DFT results

## alpha-quartz O<sub>2</sub>Si (#154), nearest-neighbor C<sub>Si</sub>–V<sub>O</sub> pair, charge +1, spin 1/2, about C1 symmetry, nucleus: O with 2 Si at 1.62 Å, 1.62 Å from the atom with the most spin, the higher in isotropic coupling's size of 2 such
r²SCAN on HSE06 geometries results
remark: this charge is never the stable one; in a test radical the isotropic part was over 25% off the all-electron value
¹⁷O isotropic hyperfine coupling constant: -98.3 MHz
electron–nuclear dipolar coupling constant T for ¹⁷O (A∥ = A<sub>iso</sub> + 2T): -8.48 MHz